First-principles data

| Compound | System | Functional | Remark | Binding energy per atom relative to isolated adatoms (positive = bound) [eV] | Binding energy per atom relative to free atoms (positive = bound) [eV] | Energy to split into supported clusters of 4 and 2 atoms [eV] |
|---|---|---|---|---|---|---|
| 6-atom Ni nanocluster on ML h-BN | putative global minimum, unreacted with the surface | HSE06+D3(BJ)//r²SCAN+rVV10 | the same calculation in r2SCAN+rVV10 missed its lab check | 1.72 | 1.95 | 2.90 |